CMn2Ti in I4/mmm, no. 139 was studied in r2SCAN meta-GGA, where its largest atom-resolved magnetic moment equals 2.75 μB, its magnetization equals 0.00 T, its Fermi-level spin polarization magnitude equals 0.00 % and its ferromagnetic stabilization energy relative to the lowest competing magnetic order equals -298 meV per magnetic atom.